Formula & Case & Theory & Remark & Br vibrational frequency (frozen host, lowest of three modes) [cm-1] & Median of the three bromine vibration frequencies in the frozen-host approximation [cm-1] & Wavenumber of the highest of three localised bromine modes in a rigid host [cm-1] \\
\hline
excess bromine atom in a-TaN & in one cell, at the highest saddle of the easiest endless path, with nearby atoms Ta 2.44, Ta 2.52, Ta 2.57, N 2.63, N 2.63, N 2.67, N 2.73, N 2.74, Ta 2.93, Ta 3.04 Å away & r2SCAN & a learned potential made the glass; no mode is imaginary here, as the unstable one also moves the host & 140 & 240 & 303 \\
an extra Br atom in amorphous Ti42Si8N50 & in one cell, at the highest saddle of the easiest endless path, with nearby atoms Ti 2.33, Si 2.39, Ti 2.49, Ti 2.55, N 2.60, N 2.65, N 2.66 Å away & r2SCAN & a learned potential made the glass; no mode is imaginary here, as the unstable one also moves the host & 23 & 219 & 284 \\